When tetragonal Cs2AgScCl6 in P4/mmm (+1.5% (001) biaxial strain) is calculated with SevenNet-0+D3(BJ) (machine-learned potential), the strain energy is 2.600 meV atom⁻¹ and the ⟨σ_∥⟩ (tension positive) is 0.927 GPa.
When monoclinic Mn2IrPd in C2/m (+2% (001) biaxial strain) is calculated with MACE-MPA-0 (machine-learned potential), the strain energy is 7.112 meV atom⁻¹ and the ⟨σ_∥⟩ (tension positive) is 3.714 GPa.
When rhombohedral CoNiSi4 in R-3m (+2% (0001) biaxial strain) is calculated with GFN1-xTB (tight binding), the strain energy is 6.934 meV atom⁻¹ and the ⟨σ_∥⟩ (tension positive) is 3.691 GPa.
We ran MACE-MPA-0 (machine-learned potential) on Ta7W in Im-3m (+4.5% biaxial strain in the (001) plane, other dimensions held) and found that its strain energy is 88.39 meV atom⁻¹ and its ⟨σ_∥⟩ (tension positive) is 15.08 GPa.
When rhombohedral Ge2Si3C3Sn2 in R3m (+2% biaxial strain parallel to (0001), zero out-of-plane strain) is calculated with DFT (LDA), the strain energy is 10.69 meV atom⁻¹ and the ⟨σ_∥⟩ (tension positive) is 5.098 GPa.
When Br2Cl3F3 in Cm (-3.6% uniaxial strain along [010], other dimensions held) is calculated with DFT (LDA) (remark: doubtful: it relaxed to a cell whose proportions differ from the given one's by over 8%), the strain energy is 2.497 meV atom⁻¹ and the uniaxial stress (tension positive) is -1.217 GPa.
When orthorhombic Hf2TiN3 in Immm (-0.8% (001) biaxial strain) is calculated with PET-OMat-S (machine-learned potential), the strain energy is 2.206 meV atom⁻¹ and the ⟨σ_∥⟩ (tension positive) is -4.011 GPa.
We ran SevenNet-l3i5 (machine-learned potential) on tetragonal NaLaHf2O6 in I-42m (under uniaxial strain of -1% in the [001] direction) and found that its strain energy is 1.297 meV atom⁻¹ and its uniaxial stress (tension positive) is -3.126 GPa.